Calculated properties

| Formula | Space group | System | Functional | Result |
|---|---|---|---|---|
| Ti5Ru8Al3 | P2/m, no. 10 | - | rev-vdW-DF2 | average DOS within approximately ±0.4 eV of the Fermi level 0.448 states/eV per atom |
| Nb2CSTe | P3m1, no. 156 | Te-site Bi (Bi_Te), on 1 of 7 sublattice sites | r2SCAN+D3(BJ) | length of lattice vector a 3.332 Å; length of lattice vector c 9.149 Å; mean dopant–neighbour distance over the 3 closest atoms 3.067 Å; relative change in volume per atom 0.576 % |